First-principles data

CuZn2(PO4)2 in P-1 by r2SCAN shifted to the HSE06 gap -> long-wavelength refractive index 1.72, ε∞ 2.97, real part of the complex refractive index at 589 nm 1.75, long-wavelength birefringence 0.111, Δn(589 nm) 0.129, Abbe's number 43
TlTi2F7 in Cmmm by r2SCAN+U shifted to the HSE06 gap -> long-wavelength refractive index 1.67, ε∞ 2.78, real part of the complex refractive index at 589 nm 1.69, long-wavelength birefringence 0.035, Δn(589 nm) 0.037, Abbe's number 43
lead fluorosilicate in R-3m by r2SCAN shifted to the HSE06 gap -> long-wavelength refractive index 1.61, ε∞ 2.59, real part of the complex refractive index at 589 nm 1.62, long-wavelength birefringence 0.034, Δn(589 nm) 0.035, Abbe's number 62
Ca3Lu4O9 in R3 by r2SCAN shifted to the HSE06 gap -> long-wavelength refractive index 1.88, ε∞ 3.55, real part of the complex refractive index at 589 nm 1.91, long-wavelength birefringence 0.004, Δn(589 nm) 0.005, Abbe's number 44
Sr2AgPbCl8 in P-1 by r2SCAN+rVV10 shifted to the HSE06 gap -> long-wavelength refractive index 1.98, ε∞ 3.91, real part of the complex refractive index at 589 nm 2.20, long-wavelength birefringence 0.238, Δn(589 nm) 0.631, absorption threshold for vertical transitions at α = 1 μm⁻¹ 1.59 eV
C3H5N9 in P-1 by r2SCAN+rVV10 shifted to the HSE06 gap -> long-wavelength refractive index 1.72, ε∞ 2.95, real part of the complex refractive index at 589 nm 1.74, long-wavelength birefringence 0.241, Δn(589 nm) 0.255, Abbe's number 39
Ag3OsBr2F6 in C2/m by r2SCAN shifted to the HSE06 gap -> long-wavelength refractive index 1.93, ε∞ 3.74, real part of the complex refractive index at 589 nm 2.29, long-wavelength birefringence 0.124, Δn(589 nm) 0.484, absorption threshold for vertical transitions at α = 1 μm⁻¹ 2.06 eV
Li3TiF6 in C2/c by r2SCAN+U shifted to the HSE06 gap -> long-wavelength refractive index 1.45, ε∞ 2.11, real part of the complex refractive index at 589 nm 1.46, long-wavelength birefringence 0.025, Δn(589 nm) 0.027, Abbe's number 77
Ag3GeP7 in P2_1/m by r2SCAN shifted to the HSE06 gap -> long-wavelength refractive index 3.71, ε∞ 13.7, real part of the complex refractive index at 589 nm 4.74, long-wavelength birefringence 0.187, Δn(589 nm) 0.783, absorption threshold for vertical transitions at α = 1 μm⁻¹ 1.40 eV
Rb4IBr3 in I4/mmm by r2SCAN+rVV10 shifted to the HSE06 gap -> long-wavelength refractive index 1.63, ε∞ 2.65, real part of the complex refractive index at 589 nm 1.65, long-wavelength birefringence 0.000, Δn(589 nm) 0.000, Abbe's number 34
Ca2GaGeN in P2_1/m by r2SCAN shifted to the HSE06 gap -> long-wavelength refractive index 3.28, ε∞ 10.8, real part of the complex refractive index at 589 nm 3.50, long-wavelength birefringence 0.655, Δn(589 nm) 1.001, absorption threshold for vertical transitions at α = 1 μm⁻¹ 1.64 eV
Na2NdYSe4 in P2/m by r2SCAN+rVV10 shifted to the HSE06 gap -> long-wavelength refractive index 2.38, ε∞ 5.66, real part of the complex refractive index at 589 nm 2.55, long-wavelength birefringence 0.132, Δn(589 nm) 0.181, absorption threshold for vertical transitions at α = 1 μm⁻¹ 3.32 eV
Tl2WCl6 in I4/mmm by r2SCAN+U+rVV10 shifted to the HSE06 gap -> long-wavelength refractive index 2.18, ε∞ 4.77, real part of the complex refractive index at 589 nm 2.34, long-wavelength birefringence 0.096, Δn(589 nm) 0.181, absorption threshold for vertical transitions at α = 1 μm⁻¹ 2.58 eV
CsK2In3Br6 in C2/m by r2SCAN+rVV10 shifted to the HSE06 gap -> long-wavelength refractive index 2.05, ε∞ 4.19, real part of the complex refractive index at 589 nm 2.15, long-wavelength birefringence 0.051, Δn(589 nm) 0.054, Abbe's number 14
NaAg2AlF6 in R-3 by r2SCAN shifted to the HSE06 gap -> long-wavelength refractive index 1.54, ε∞ 2.37, real part of the complex refractive index at 589 nm 1.55, long-wavelength birefringence 0.004, Δn(589 nm) 0.005, Abbe's number 67
InGa3Sb4 in P-43m by r2SCAN+rVV10 shifted to the HSE06 gap -> long-wavelength refractive index 3.80, ε∞ 14.4, real part of the complex refractive index at 589 nm 4.59, absorption threshold for vertical transitions at α = 1 μm⁻¹ 0.60 eV, calculated excess of the optical onset over the energy gap 0.07 eV, absorption threshold for vertical transitions at α = 10 μm⁻¹ 1.84 eV
TiAuIn in F-43m by r2SCAN shifted to the HSE06 gap -> long-wavelength refractive index 4.85, ε∞ 23.5, real part of the complex refractive index at 589 nm 2.92, absorption threshold for vertical transitions at α = 1 μm⁻¹ 1.17 eV, calculated excess of the optical onset over the energy gap 0.45 eV, absorption threshold for vertical transitions at α = 10 μm⁻¹ 1.38 eV
Lu(SeO3)F in P21/m by r2SCAN shifted to the HSE06 gap -> long-wavelength refractive index 1.73, ε∞ 2.99, real part of the complex refractive index at 589 nm 1.75, long-wavelength birefringence 0.187, Δn(589 nm) 0.201, Abbe's number 45
LiRhP4O12 in C2/c by r2SCAN shifted to the HSE06 gap -> long-wavelength refractive index 1.71, ε∞ 2.93, real part of the complex refractive index at 589 nm 1.74, long-wavelength birefringence 0.052, Δn(589 nm) 0.061, Abbe's number 40
C2H7GdO8S in P-1 by r2SCAN+rVV10 shifted to the HSE06 gap -> long-wavelength refractive index 1.63, ε∞ 2.65, real part of the complex refractive index at 589 nm 1.64, long-wavelength birefringence 0.061, Δn(589 nm) 0.064, Abbe's number 77
C19H13BrO2 in P2_1 by r2SCAN+rVV10 shifted to the HSE06 gap -> long-wavelength refractive index 1.86, ε∞ 3.46, real part of the complex refractive index at 589 nm 1.93, long-wavelength birefringence 0.182, Δn(589 nm) 0.220, Abbe's number 16
ScIrO4 in P21/c by r2SCAN shifted to the HSE06 gap -> long-wavelength refractive index 3.45, ε∞ 11.9, real part of the complex refractive index at 589 nm 3.38, long-wavelength birefringence 0.428, Δn(589 nm) 1.123, absorption threshold for vertical transitions at α = 1 μm⁻¹ 1.34 eV
Ca2PoI2 in P-3m1 by r2SCAN+rVV10 shifted to the HSE06 gap -> long-wavelength refractive index 2.19, ε∞ 4.79, real part of the complex refractive index at 589 nm 2.31, long-wavelength birefringence 0.036, Δn(589 nm) 0.058, Abbe's number 12
AgScS2 in P-3m1 by r2SCAN shifted to the HSE06 gap -> long-wavelength refractive index 2.81, ε∞ 7.91, real part of the complex refractive index at 589 nm 3.21, long-wavelength birefringence 0.064, Δn(589 nm) 0.172, absorption threshold for vertical transitions at α = 1 μm⁻¹ 2.34 eV